Measurements on LiInSe2 (Pna21) find a band gap of 2.83 eV (298 K). At the HSE12 level, chalcopyrite LiInSe2 (I-42d) shows a calculated electronic band gap of 2.91 eV.
At the HSE06@PBE level, cubic Na3SbSe4 (I-43m) (at 4.5 GPa) shows a calculated electronic band gap of 1.57 eV.
At the DFT (LDA) level, GeCl₃ (R3̄, no. 148) shows a calculated electronic band gap of 3.35 eV.
At the DFT-r2SCAN level, Co2NiCuAl4 (Amm2) shows a calculated electronic band gap of 0.00 eV.
At the DFT-PBEsol level, HfWN₂ (P6̄, no. 174) ((101̄0)-plane biaxial strain: +1.6%) shows a calculated electronic band gap of 0.00 eV.
According to DFT-r2SCAN, VW2Si6 (Immm) has a calculated electronic band gap of 0.00 eV.
At the HSE06+D3(BJ) level, C6H6F8O6 (C2/c) (at 1 GPa) shows a calculated electronic band gap of 6.52 eV.
In the lab, Xe (solid) at ambient pressure shows a band gap of 9.28 eV (ionization to conduction band bottom). According to HSE06+D3, Xe (Fm-3m) (at 4 GPa) has a calculated electronic band gap of 7.55 eV.